Relaxed structures from a DFT study of an O vacancy near the interface of amorphous La2O3 on amorphous HfO2

They can include metastable forms and reference structures, such as a clean host or a free molecule. Learned potentials proposed many of the starting structures, and made any amorphous part.

A periodic cell (Hf40La36O133, charge -1, net moment 1 μB), relaxed in r2SCAN:
209
Lattice="11 0 0 0 11 0 0 0 24.8596" pbc="T T T"
La 1.95 9.226 0.047
O 4.429 6.188 0.294
Hf 9.61 7.135 0.298
O 8.263 2.208 0.36
La 1.17 4.808 0.431
O 0.517 7.475 0.801
La 7.625 10.594 0.932
O 0.688 10.858 0.858
La 4.413 1.948 1.109
O 8.824 8.539 1.412
O 0.318 2.979 1.496
La 7.497 4.387 1.462
O 9.498 5.59 1.613
O 5.878 8.616 1.564
O 2.854 8.599 2.021
O 6.026 0.61 2.301
O 4.212 3.728 2.488
La 4.032 6.022 2.809
O 1.534 5.626 2.906
La 0.75 0.739 2.976
O 6.393 5.82 3
O 3.241 0.845 3.125
La 0.804 7.87 3.23
La 4.533 9.791 3.211
O 9.413 0.169 3.359
La 7.7 7.772 3.404
O 8.079 3.486 3.546
La 10.566 4.193 3.562
La 7.524 1.223 4.09
O 9.79 7.765 4.395
O 1.09 9.924 4.431
O 0.984 2.538 4.49
O 6.625 9.516 4.522
La 3.461 2.757 4.557
O 3.914 8.143 4.913
O 4.125 5.025 5.015
La 6.52 4.593 5.167
O 5.766 2.344 5.48
O 7.304 6.743 5.645
La 9.876 9.976 5.669
O 10.242 4.423 5.768
O 8.547 0.863 6.232
La 2.632 10.386 6.238
La 2.698 6.392 6.527
O 0.675 7.526 6.525
La 5.738 8.288 6.497
La 9.548 6.465 6.62
O 2.742 1.811 6.687
La 0.416 2.592 6.863
O 5.06 10.461 7.122
O 0.562 10.7 7.158
La 6.67 1.137 7.487
O 9.053 8.768 7.593
O 1.678 4.443 7.685
O 3.129 8.544 7.771
O 4.355 5.583 7.985
La 3.733 3.311 8.306
La 0.62 8.729 8.552
O 9.683 6.101 8.985
O 5.919 8.002 9.067
O 0.505 2.207 9.266
La 4.432 9.897 9.385
O 4.368 1.289 9.57
O 7.158 10.937 9.559
La 7.88 4.761 9.671
La 8.074 8.806 9.702
La 0.591 4.884 9.979
La 4.097 6.52 10.02
O 1.792 7.026 10.031
O 2.14 10.191 9.972
La 9.635 1.034 10.146
O 10.24 9.635 10.343
O 2.845 3.898 10.439
La 2.084 1.31 10.738
O 9.527 3.617 10.691
O 5.912 4.117 11.15
La 6.078 1.75 11.214
O 3.98 8.543 11.58
O 7.823 6.013 11.75
La 1.37 8.793 11.748
O 8.34 1.232 12.096
O 0.084 1.307 12.245
O 3.839 1.605 12.377
O 4.417 5.868 12.398
O 10.819 7.096 12.386
O 7.674 9.558 12.365
O 0.978 4.664 12.489
La 3.152 3.865 12.817
Hf 6.385 5.147 12.844
La 9.696 3.249 12.943
La 8.694 7.693 13.124
O 2.056 10.695 13.216
O 7.239 3.337 13.384
Hf 4.26 7.69 13.351
Hf 8.049 0.025 13.609
O 6.041 0.779 13.619
O 2.253 7.501 13.62
O 6.25 7.2 13.709
Hf 0.768 6.18 13.861
Hf 3.894 0.364 14.01
Hf 0.428 0.543 14.131
O 9.888 9.884 14.139
O 4.438 9.433 14.438
O 5.244 4.386 14.514
O 9.583 1.484 14.564
O 1.317 2.279 14.64
O 10.618 4.579 14.767
O 2.404 5.033 14.922
O 7.922 5.842 14.856
Hf 6.298 2.476 14.955
O 4.186 2.01 15.065
O 10.329 7.255 15.057
O 4.472 7.059 15.513
O 7.66 8.967 15.468
O 7.491 0.793 15.688
Hf 6.581 7.124 15.771
O 2.716 10.868 15.899
Hf 1.141 3.705 15.997
O 8.09 3.34 16.082
Hf 4.136 4.897 16.14
Hf 9.728 8.943 16.072
O 10.99 0.018 16.212
Hf 9.396 5.435 16.18
Hf 3.967 9.092 16.419
O 5.122 0.02 16.475
Hf 9.29 1.449 16.675
O 5.465 3.017 16.879
O 2.928 3.433 16.897
O 0.405 5.677 16.915
Hf 6.839 10.271 17.04
O 8.689 7.192 17.069
Hf 3.777 1.531 17.171
O 10.683 2.916 17.177
O 5.946 5.576 17.229
O 2.237 8.375 17.189
O 5.768 8.454 17.25
O 8.836 10.451 17.442
Hf 1.456 10.348 17.551
O 3.347 6.047 17.652
O 10.858 8.93 17.75
Hf 7.115 3.666 17.877
O 1.854 1.383 18.038
O 8.763 4.886 18.08
O 7.905 1.823 18.217
Hf 1.43 6.633 18.305
O 3.498 10.322 18.266
O 1.427 4.517 19.009
Hf 4.839 6.262 18.977
O 6.253 10.348 18.986
O 10.122 1.06 19.134
O 4.616 1.707 19.138
Hf 0.581 2.64 19.176
Hf 8.887 6.538 19.199
O 8.47 8.524 19.225
Hf 9.858 10.022 19.331
O 0.941 10.317 19.563
O 6.846 6.52 19.663
O 10.856 6.975 19.656
O 4.445 4.568 19.847
O 7.031 3.433 19.878
Hf 4.472 10.812 19.946
O 2.712 6.66 20.093
O 4.775 7.967 20.07
Hf 6.679 8.646 20.145
O 9.948 3.313 20.314
Hf 8.444 1.872 20.355
O 1.726 2.618 20.845
Hf 5.251 2.855 20.802
Hf 2.426 4.693 20.83
O 8.476 10.771 20.781
O 10.342 9.14 21.241
O 3.158 9.674 21.161
O 9.062 5.885 21.279
O 5.744 9.976 21.406
O 0.638 5.229 21.491
Hf 1.226 9.968 21.475
O 6.706 1.687 21.644
O 4.127 1.082 21.653
Hf 3.61 7.665 21.84
O 7.553 7.97 21.797
Hf 10.815 7.045 21.931
O 3.715 3.517 22.048
Hf 10.118 4.061 22.278
O 6.097 4.266 22.278
O 9.094 2.211 22.41
O 1.535 8.143 22.426
Hf 7.336 5.959 22.465
Hf 8.549 9.598 22.536
O 2.979 5.869 22.586
O 1.084 0.459 22.692
O 5.365 6.716 22.672
Hf 2.459 2.055 22.848
Hf 4.995 10.74 23.12
O 9.683 8.106 23.344
O 0.652 3.151 23.352
O 8.382 4.417 23.395
Hf 7.26 2.587 23.482
Hf 4.487 4.791 23.621
O 10.605 5.776 23.646
O 4.114 8.849 23.641
O 6.704 9.462 23.83
O 9.076 10.765 23.964
O 3.354 0.6 24.113
O 6.059 1 24.209
O 3.063 3.448 24.43
O 7.407 6.645 24.42
La 10.473 1.483 24.576
Hf 5.688 7.784 24.637
O 5.856 3.645 24.721

A periodic cell (Hf40La36O133, charge -2), relaxed in r2SCAN:
209
Lattice="11 0 0 0 11 0 0 0 24.8596" pbc="T T T"
La 1.975 9.201 0.058
O 8.274 2.23 0.344
O 4.423 6.201 0.275
Hf 9.609 7.112 0.292
La 1.184 4.785 0.461
O 0.519 7.46 0.785
O 0.739 10.855 0.842
La 7.684 10.61 0.996
La 4.377 1.946 1.104
O 8.834 8.495 1.433
O 0.319 2.977 1.497
La 7.497 4.383 1.465
O 9.503 5.569 1.608
O 5.871 8.612 1.569
O 2.843 8.554 2.043
O 5.991 0.62 2.286
O 3.963 3.757 2.406
La 3.979 6.041 2.796
O 9.265 0.241 3.014
La 0.669 0.73 2.96
O 1.458 5.657 2.964
O 6.333 5.798 2.971
O 3.188 0.821 3.112
La 0.716 7.88 3.207
La 4.516 9.799 3.21
La 7.644 7.749 3.407
O 8.045 3.489 3.547
La 10.517 4.187 3.575
La 7.467 1.223 4.087
O 9.725 7.782 4.406
O 0.973 9.935 4.428
O 0.899 2.509 4.487
La 3.385 2.761 4.522
O 6.616 9.523 4.506
O 3.886 8.174 4.918
O 4.075 5.015 4.984
La 6.445 4.567 5.185
O 5.686 2.333 5.363
O 7.253 6.733 5.649
La 9.832 9.939 5.736
O 10.177 4.423 5.775
O 8.553 0.878 6.193
La 2.592 10.41 6.225
La 2.628 6.42 6.485
O 0.596 7.559 6.526
La 5.698 8.297 6.513
La 9.501 6.458 6.628
O 2.697 1.823 6.664
La 0.376 2.601 6.873
O 5.035 10.496 7.106
O 0.516 10.712 7.174
La 6.692 1.177 7.497
O 1.648 4.456 7.64
O 9.017 8.774 7.62
O 3.057 8.608 7.744
O 4.25 5.69 7.937
La 3.73 3.355 8.251
La 0.597 8.739 8.577
O 9.682 6 8.941
O 5.867 8.034 9.039
O 0.504 2.249 9.27
La 4.417 9.944 9.356
O 4.353 1.356 9.529
O 7.001 10.892 9.608
La 7.89 4.67 9.683
La 8.015 8.832 9.75
La 0.592 4.889 9.98
La 4.075 6.548 10.003
O 1.776 7.059 10.036
O 2.114 10.221 9.991
La 9.657 1.061 10.157
O 2.878 3.97 10.411
O 10.214 9.551 10.382
La 2.096 1.345 10.717
O 9.593 3.635 10.75
La 6.114 1.676 11.189
O 5.936 4.077 11.169
O 3.986 8.559 11.58
O 7.828 6.023 11.74
La 1.365 8.809 11.761
O 8.383 1.208 12.12
O 0.125 1.314 12.277
O 3.836 1.606 12.379
O 4.453 5.882 12.384
O 10.842 7.073 12.395
O 7.674 9.546 12.39
O 1.021 4.656 12.503
La 3.2 3.881 12.785
Hf 6.412 5.135 12.832
La 9.735 3.235 12.967
La 8.723 7.681 13.119
O 2.077 10.674 13.248
Hf 4.284 7.699 13.339
O 7.283 3.342 13.407
Hf 8.069 0.013 13.629
O 6.064 0.781 13.63
O 2.281 7.495 13.622
O 6.273 7.202 13.716
Hf 0.801 6.17 13.866
Hf 3.915 0.368 14.002
Hf 0.455 0.537 14.144
O 9.915 9.873 14.145
O 4.463 9.435 14.442
O 5.265 4.383 14.511
O 9.602 1.466 14.592
O 1.337 2.265 14.68
O 10.65 4.579 14.783
O 2.433 5.025 14.928
O 7.951 5.845 14.864
Hf 6.324 2.476 14.954
O 4.21 2.003 15.072
O 10.358 7.253 15.065
O 4.494 7.06 15.515
O 7.685 8.969 15.478
O 7.507 0.793 15.707
Hf 6.603 7.125 15.767
O 2.742 10.868 15.915
Hf 1.171 3.704 16.012
O 8.121 3.341 16.094
Hf 4.16 4.897 16.136
Hf 9.755 8.935 16.078
O 0.012 0.003 16.229
Hf 9.42 5.431 16.187
Hf 3.992 9.092 16.419
O 5.144 0.012 16.492
Hf 9.313 1.443 16.686
O 5.492 3.014 16.881
O 2.959 3.433 16.909
O 0.426 5.681 16.925
O 8.717 7.19 17.078
Hf 6.863 10.267 17.051
Hf 3.797 1.527 17.169
O 10.704 2.914 17.189
O 5.968 5.575 17.231
O 2.258 8.374 17.187
O 5.791 8.449 17.256
O 8.86 10.447 17.453
Hf 1.479 10.342 17.561
O 3.364 6.048 17.651
O 10.883 8.918 17.763
Hf 7.137 3.663 17.881
O 1.873 1.381 18.045
O 8.785 4.885 18.089
O 7.923 1.821 18.227
Hf 1.45 6.645 18.305
O 3.516 10.311 18.278
O 1.444 4.512 19.008
Hf 4.859 6.263 18.971
O 6.274 10.348 18.996
O 10.14 1.054 19.144
O 4.636 1.703 19.139
Hf 0.596 2.638 19.179
Hf 8.908 6.538 19.203
O 8.486 8.523 19.23
Hf 9.876 10.018 19.341
O 0.958 10.314 19.572
O 6.865 6.517 19.67
O 10.875 6.972 19.664
O 4.464 4.569 19.842
O 7.049 3.436 19.884
Hf 4.49 10.809 19.952
O 2.725 6.663 20.09
O 4.791 7.967 20.066
Hf 6.696 8.644 20.149
O 9.963 3.308 20.32
Hf 8.458 1.867 20.362
O 1.74 2.615 20.846
Hf 5.265 2.853 20.799
Hf 2.441 4.694 20.824
O 8.493 10.765 20.794
O 10.359 9.134 21.25
O 3.171 9.669 21.161
O 9.079 5.885 21.28
O 5.757 9.97 21.412
O 0.653 5.221 21.491
Hf 1.24 9.962 21.484
O 6.717 1.683 21.639
O 4.142 1.079 21.652
Hf 3.63 7.666 21.839
O 7.568 7.967 21.798
Hf 10.832 7.038 21.937
O 3.728 3.516 22.036
Hf 10.132 4.056 22.285
O 6.104 4.263 22.283
O 9.1 2.206 22.415
O 1.551 8.138 22.435
Hf 7.346 5.957 22.456
O 2.994 5.869 22.574
Hf 8.554 9.595 22.555
O 1.092 0.461 22.686
O 5.379 6.718 22.664
Hf 2.469 2.053 22.839
Hf 5.019 10.743 23.128
O 9.686 8.091 23.344
O 0.656 3.141 23.357
O 8.39 4.422 23.386
Hf 7.262 2.591 23.483
Hf 4.492 4.792 23.62
O 10.623 5.763 23.646
O 4.131 8.85 23.643
O 6.724 9.461 23.833
O 9.103 10.746 23.987
O 3.369 0.599 24.107
O 6.073 1.009 24.207
O 3.063 3.442 24.401
O 7.415 6.638 24.415
La 10.479 1.476 24.582
Hf 5.707 7.79 24.639
O 5.849 3.647 24.732

A periodic cell (Hf40La36O133, charge -2), relaxed in r2SCAN:
209
Lattice="11 0 0 0 11 0 0 0 24.8596" pbc="T T T"
La 1.95 9.195 0.055
O 8.263 2.247 0.35
O 4.424 6.192 0.282
Hf 9.594 7.111 0.297
La 1.176 4.805 0.438
O 0.494 7.468 0.817
O 0.745 10.87 0.825
La 7.678 10.613 0.99
La 4.381 1.94 1.106
O 8.791 8.496 1.41
O 0.339 2.973 1.485
La 7.455 4.39 1.484
O 9.476 5.558 1.598
O 5.85 8.597 1.57
O 2.827 8.562 2.037
O 5.976 0.605 2.28
O 4.171 3.728 2.471
La 3.998 6.032 2.805
O 1.505 5.604 2.887
O 9.251 0.265 2.955
La 0.673 0.72 2.955
O 6.343 5.819 3.011
O 3.188 0.837 3.114
La 4.504 9.792 3.204
La 0.774 7.847 3.255
La 7.654 7.761 3.409
La 10.534 4.17 3.544
O 8.044 3.522 3.575
La 7.463 1.247 4.056
O 9.748 7.788 4.389
O 0.995 9.928 4.422
O 0.901 2.48 4.486
La 3.394 2.755 4.541
O 6.578 9.505 4.493
O 3.864 8.147 4.9
O 4.051 5.023 5.004
La 6.446 4.601 5.206
O 5.71 2.351 5.44
O 10.34 4.508 5.73
O 7.264 6.756 5.659
La 9.844 9.928 5.723
O 8.494 0.787 6.089
La 2.586 10.412 6.234
La 2.643 6.395 6.522
O 0.626 7.564 6.514
La 5.686 8.308 6.497
La 9.512 6.449 6.639
O 2.705 1.814 6.673
La 0.359 2.633 6.889
O 5.056 10.492 7.114
O 0.523 10.698 7.179
La 6.707 1.192 7.494
O 9.046 8.78 7.615
O 1.65 4.471 7.696
O 3.098 8.584 7.745
O 4.316 5.62 7.951
La 3.705 3.307 8.298
La 0.599 8.725 8.574
O 9.694 6.09 8.986
O 5.899 8.027 9.051
O 0.611 2.243 9.308
La 4.423 9.918 9.361
O 4.338 1.306 9.586
La 7.901 4.675 9.64
O 7.104 10.945 9.564
La 8.049 8.839 9.728
La 0.597 4.886 9.986
La 4.101 6.511 10.008
O 1.803 7.044 10.035
O 2.129 10.192 9.988
La 9.664 1.1 10.114
O 2.897 3.99 10.444
O 10.227 9.612 10.358
O 9.579 3.609 10.728
La 2.105 1.302 10.774
La 6.094 1.728 11.205
O 5.936 4.1 11.169
O 3.996 8.551 11.582
O 7.872 5.979 11.765
La 1.387 8.787 11.753
O 8.367 1.216 12.097
O 0.109 1.325 12.277
O 3.859 1.62 12.402
O 4.457 5.878 12.396
O 10.848 7.086 12.397
O 7.677 9.545 12.375
O 1.004 4.659 12.509
La 3.19 3.888 12.796
Hf 6.419 5.135 12.84
La 9.712 3.249 12.96
La 8.721 7.679 13.116
O 2.078 10.693 13.225
Hf 4.29 7.694 13.344
O 7.264 3.326 13.402
Hf 8.066 0.02 13.605
O 6.059 0.771 13.631
O 2.284 7.49 13.624
O 6.28 7.202 13.713
Hf 0.795 6.173 13.872
Hf 3.913 0.366 14.018
Hf 0.445 0.541 14.135
O 9.906 9.879 14.142
O 4.457 9.432 14.445
O 5.266 4.383 14.52
O 9.597 1.476 14.581
O 1.339 2.262 14.68
O 10.643 4.575 14.782
O 2.426 5.027 14.934
O 7.945 5.837 14.864
Hf 6.316 2.47 14.961
O 4.207 2.003 15.083
O 10.348 7.255 15.062
O 4.496 7.057 15.515
O 7.678 8.966 15.477
O 7.505 0.792 15.701
Hf 6.604 7.122 15.771
O 2.733 10.862 15.908
Hf 1.165 3.7 16.011
O 8.114 3.341 16.092
Hf 4.158 4.894 16.142
Hf 9.745 8.94 16.072
O 0.003 0.008 16.222
Hf 9.414 5.426 16.189
Hf 3.986 9.087 16.422
O 5.137 0.011 16.486
Hf 9.306 1.444 16.679
O 5.487 3.013 16.888
O 2.953 3.433 16.912
O 0.419 5.681 16.922
Hf 6.856 10.267 17.048
O 8.704 7.185 17.073
Hf 3.79 1.527 17.176
O 10.696 2.916 17.186
O 5.964 5.574 17.237
O 2.251 8.372 17.188
O 5.786 8.449 17.257
O 8.853 10.45 17.45
Hf 1.47 10.342 17.556
O 3.361 6.05 17.652
O 10.873 8.921 17.756
Hf 7.132 3.663 17.884
O 1.863 1.38 18.041
O 8.78 4.884 18.091
O 7.922 1.821 18.225
Hf 1.444 6.639 18.306
O 3.509 10.316 18.273
O 1.437 4.515 19.008
Hf 4.853 6.261 18.977
O 6.265 10.351 18.992
O 4.627 1.703 19.139
O 10.136 1.053 19.151
Hf 0.587 2.638 19.178
Hf 8.901 6.54 19.201
O 8.477 8.523 19.223
Hf 9.868 10.017 19.338
O 0.952 10.309 19.567
O 6.858 6.516 19.676
O 10.867 6.977 19.658
O 4.452 4.567 19.845
O 7.04 3.433 19.884
Hf 4.481 10.808 19.952
O 2.721 6.662 20.092
O 4.784 7.97 20.065
Hf 6.688 8.647 20.148
O 9.954 3.311 20.315
Hf 8.45 1.865 20.364
O 1.733 2.617 20.843
Hf 5.255 2.852 20.803
Hf 2.432 4.694 20.828
O 8.481 10.762 20.789
O 10.349 9.136 21.247
O 3.162 9.669 21.159
O 9.072 5.89 21.274
O 5.748 9.972 21.409
O 0.644 5.227 21.487
Hf 1.231 9.964 21.48
O 4.134 1.08 21.649
O 6.71 1.683 21.641
Hf 3.619 7.666 21.839
O 7.562 7.969 21.796
Hf 10.819 7.043 21.936
O 3.717 3.515 22.043
Hf 10.123 4.058 22.277
O 6.093 4.266 22.274
O 9.096 2.207 22.411
Hf 7.334 5.958 22.447
O 1.541 8.14 22.432
O 2.981 5.87 22.58
Hf 8.547 9.598 22.555
O 1.081 0.466 22.677
O 5.365 6.719 22.659
Hf 2.458 2.053 22.844
Hf 5.01 10.743 23.127
O 0.651 3.146 23.349
O 9.683 8.1 23.349
O 8.382 4.424 23.369
Hf 7.258 2.595 23.485
Hf 4.486 4.793 23.619
O 10.611 5.771 23.642
O 4.118 8.849 23.642
O 6.712 9.46 23.829
O 9.09 10.761 23.978
O 3.359 0.6 24.099
O 6.064 1.01 24.207
O 3.059 3.45 24.418
O 7.401 6.633 24.407
La 10.47 1.486 24.588
Hf 5.698 7.791 24.635
O 5.847 3.647 24.719

A periodic cell (Hf40La36O133, charge +2), relaxed in r2SCAN:
209
Lattice="11 0 0 0 11 0 0 0 24.8596" pbc="T T T"
La 1.958 9.278 0.033
O 4.425 6.203 0.295
Hf 9.62 7.18 0.285
O 8.241 2.217 0.358
La 1.125 4.821 0.408
O 0.533 7.506 0.772
La 7.591 10.621 0.898
O 0.692 10.888 0.912
La 4.444 1.98 1.117
La 7.526 4.422 1.376
O 8.866 8.59 1.437
O 0.253 3.019 1.559
O 9.5 5.662 1.644
O 5.899 8.645 1.554
O 2.868 8.621 2.038
O 6.046 0.627 2.363
O 4.348 3.72 2.583
La 4.003 6.035 2.741
O 1.524 5.658 2.923
La 0.775 0.801 2.996
O 6.397 5.884 2.983
La 0.797 7.911 3.178
La 4.561 9.802 3.213
O 3.255 0.867 3.25
La 7.755 7.786 3.361
O 9.448 0.258 3.484
O 8.065 3.516 3.487
La 10.534 4.237 3.587
La 7.559 1.288 4.111
O 9.804 7.735 4.437
O 1.057 9.955 4.447
O 0.996 2.646 4.534
La 3.447 2.81 4.599
O 6.688 9.46 4.576
La 6.496 4.652 5.002
O 4.114 5.138 4.996
O 3.911 8.265 5.002
O 5.783 2.492 5.728
La 9.862 10.017 5.672
O 7.364 6.611 5.803
O 9.981 4.296 5.883
La 2.621 10.344 6.191
O 8.499 0.895 6.299
O 0.775 7.524 6.521
La 5.795 8.255 6.489
La 2.787 6.407 6.561
La 9.655 6.499 6.598
O 2.729 1.759 6.686
La 0.394 2.547 6.863
O 5.132 10.401 7.144
O 0.558 10.712 7.174
La 6.551 1.059 7.497
O 9.105 8.762 7.612
O 1.676 4.463 7.654
O 3.197 8.511 7.857
O 4.542 5.399 8.03
La 3.637 3.264 8.32
La 0.672 8.738 8.553
O 9.653 6.141 9.021
O 5.986 8.016 9.124
O 0.573 2.281 9.305
O 4.72 1.339 9.449
La 4.403 9.844 9.43
O 7.516 0.203 9.538
La 7.833 4.991 9.724
La 8.13 8.871 9.692
La 0.603 4.871 9.984
La 4.094 6.436 10.045
O 1.8 6.957 9.993
O 2.163 10.234 9.978
La 9.738 0.957 10.204
O 10.305 9.596 10.369
O 9.188 3.424 10.502
O 2.854 3.904 10.455
La 2.083 1.314 10.84
O 5.991 4.141 11.074
La 6.173 1.773 11.35
O 3.954 8.481 11.553
O 7.896 5.949 11.769
La 1.376 8.767 11.771
O 8.389 1.196 12.15
O 0.111 1.331 12.239
O 3.914 1.581 12.332
O 7.707 9.56 12.322
O 4.421 5.811 12.394
O 10.822 7.074 12.361
O 0.924 4.616 12.455
La 9.655 3.216 12.925
La 3.116 3.827 12.886
Hf 6.382 5.14 12.88
La 8.708 7.696 13.125
O 2.065 10.738 13.157
O 7.197 3.292 13.349
Hf 4.25 7.65 13.351
O 6.056 0.746 13.619
O 2.238 7.464 13.604
O 6.252 7.18 13.666
Hf 8.086 10.979 13.657
Hf 0.738 6.148 13.858
Hf 3.91 0.342 14.012
Hf 0.465 0.553 14.199
O 9.904 9.865 14.152
O 4.412 9.402 14.402
O 5.238 4.375 14.501
O 9.614 1.487 14.562
O 1.338 2.3 14.628
O 10.586 4.542 14.743
O 7.892 5.805 14.81
O 2.383 5.025 14.904
O 4.173 2.019 15.026
Hf 6.288 2.45 14.973
O 10.307 7.225 15.03
O 7.644 8.975 15.416
O 4.471 7.04 15.484
O 7.503 0.794 15.679
Hf 6.583 7.12 15.762
O 2.671 10.857 15.842
Hf 1.125 3.712 16.021
O 8.067 3.347 16.074
Hf 4.135 4.894 16.145
Hf 9.704 8.902 16.081
O 10.983 0.036 16.227
Hf 9.36 5.387 16.162
O 5.098 0.023 16.4
Hf 3.942 9.081 16.396
Hf 9.283 1.441 16.713
O 5.447 3.008 16.867
O 2.922 3.433 16.885
O 0.381 5.664 16.887
O 8.633 7.169 17.02
Hf 6.81 10.275 17.027
Hf 3.76 1.53 17.165
O 10.656 2.93 17.172
O 5.929 5.572 17.219
O 2.226 8.37 17.183
O 5.753 8.461 17.208
O 8.812 10.418 17.418
O 3.33 6.042 17.635
Hf 1.443 10.342 17.551
O 10.846 8.911 17.741
Hf 7.087 3.666 17.884
O 1.839 1.389 18.012
O 8.742 4.877 18.076
O 7.854 1.81 18.204
O 3.492 10.341 18.218
Hf 1.407 6.616 18.297
O 1.406 4.504 18.998
Hf 4.81 6.253 18.981
O 6.225 10.338 18.963
O 10.079 1.062 19.053
O 4.595 1.702 19.128
Hf 0.566 2.628 19.177
Hf 8.862 6.52 19.206
O 8.452 8.506 19.206
Hf 9.831 10.017 19.311
O 10.835 6.956 19.646
O 0.908 10.349 19.552
O 6.821 6.51 19.661
O 4.418 4.555 19.845
O 7.008 3.422 19.881
Hf 4.447 10.805 19.933
O 2.694 6.649 20.078
O 4.755 7.965 20.058
Hf 6.661 8.639 20.136
Hf 8.415 1.866 20.343
O 9.931 3.289 20.313
Hf 5.22 2.846 20.801
Hf 2.404 4.685 20.828
O 8.465 10.774 20.761
O 1.701 2.61 20.853
O 3.124 9.665 21.12
O 10.326 9.136 21.218
O 9.041 5.871 21.276
O 5.718 9.975 21.389
O 0.618 5.221 21.495
Hf 1.202 9.975 21.465
O 4.095 1.075 21.647
O 6.674 1.672 21.648
Hf 3.589 7.673 21.827
O 7.543 7.973 21.789
Hf 10.805 7.047 21.919
O 3.693 3.511 22.063
Hf 10.093 4.057 22.275
O 6.083 4.264 22.278
O 9.062 2.214 22.408
O 1.518 8.152 22.419
Hf 7.322 5.965 22.467
Hf 8.542 9.605 22.52
O 2.966 5.873 22.574
O 1.082 0.44 22.724
O 5.354 6.723 22.679
Hf 2.439 2.053 22.865
Hf 4.99 10.76 23.107
O 9.676 8.119 23.329
O 0.626 3.149 23.371
O 8.362 4.421 23.417
Hf 7.239 2.593 23.463
Hf 4.466 4.802 23.61
O 4.104 8.87 23.625
O 10.579 5.785 23.65
O 6.697 9.479 23.814
O 9.075 10.764 23.959
O 3.358 0.619 24.133
O 6.046 1.008 24.231
O 7.407 6.668 24.428
O 3.044 3.469 24.466
La 10.449 1.484 24.59
Hf 5.681 7.803 24.621
O 5.834 3.655 24.722
